DFT results

CaZrC4 (P-1), +2.4% biaxial strain in the (001) plane by GGA-PBEsol -> cell volume per atom 12.9 A^3/atom
beta-SiBr₄ by rev-vdW-DF2 -> effective mass of electrons 0.61 m_e